Simulation summary

* clean (110)-oriented AlSb surface, reaction Si2H6(g) → SiH3* + SiH3* (dissociative adsorption; SiH3 goes to the Sb atom and SiH3 to the Al atom) at two bonded surface atoms (bare Al and bare Sb), in-plane supercell area 1.61 nm²: r2SCAN+rVV10 length of the new Si-Sb bond in the product 2.55 Å, length of the new Si-Al bond in the product 2.45 Å